Simulation summary

Within a mean-field microkinetic model on rev-vdW-DF2 (worse than guessing on published processes), thermal ALD of iridium films on Ir(111) from IrH(PF3)4, with (CH3)2NNH2 as the second reactant (doses: 10 Pa for 2 s then 100 Pa for 10 s, with 5 s purges) (remark: this model missed its lab check; no growth of Ir; that may be false, as this functional puts deposition too far uphill; not yet steady) is found to have a net Ir growth per cycle (300 °C) of 0.030 atoms/nm².